With r²SCAN+U, we obtain for LiNiScF6 in P42nm a shortest Ni–F bond length of 2.00 angstrom, a shortest Li–F bond length of 2.02 angstrom and a shortest Sc–F bond length of 2.02 angstrom. With DFT (r2SCAN), we obtain for TaV2C2 in R-3m a shortest V–C bond length of 2.02 angstrom and a shortest Ta–C bond length of 2.22 angstrom. Calculations on MnPdSb4 in P2/m with DFT (r2SCAN) yield a shortest Pd–Sb bond length of 2.68 angstrom and a shortest Mn–Sb bond length of 2.69 angstrom. Calculations on Ba3BP3O12 in Ibca with DFT (r2SCAN) yield a shortest B–O bond length of 1.45 angstrom, a shortest P–O bond length of 1.51 angstrom and a shortest Ba–O bond length of 2.65 angstrom. With DFT (r2SCAN), we obtain for Ni3Rh2B2 in C2/m a shortest Ni–B bond length of 1.99 angstrom and a shortest Rh–B bond length of 2.14 angstrom. Calculations on SrY2Te4 in Pnma with r²SCAN+rVV10 yield a shortest Y–Te bond length of 3.02 angstrom and a shortest Sr–Te bond length of 3.41 angstrom. Calculations on TiCr2Al5 in I4/mmm with DFT (r2SCAN) yield a shortest Cr–Al bond length of 2.65 angstrom and a shortest Ti–Al bond length of 2.80 angstrom. Calculations on Y8RhAg2 in C2/m with DFT (r2SCAN) yield a shortest Y–Ag bond length of 2.87 angstrom and a shortest Y–Rh bond length of 2.89 angstrom. With DFT (r2SCAN), we obtain for Rb2Y2SnO6 in C2/m a shortest Sn–O bond length of 2.09 angstrom, a shortest Y–O bond length of 2.27 angstrom and a shortest Rb–O bond length of 2.89 angstrom. With DFT (r2SCAN), we obtain for NdDyS3 in Pnma a shortest Dy–S bond length of 2.74 angstrom and a shortest Nd–S bond length of 2.82 angstrom. Calculations on Np2O2BrCl in P4mm with r²SCAN+U yield a shortest Np–O bond length of 2.36 angstrom, a shortest Np–Cl bond length of 3.14 angstrom and a shortest Np–Br bond length of 3.23 angstrom. Calculations on Mg7Pd2In2 in Immm with DFT (r2SCAN) yield a shortest Mg–Pd bond length of 2.71 angstrom, a distance between nearest magnesium atoms of 2.83 angstrom and a shortest Pd–In bond length of 2.87 angstrom.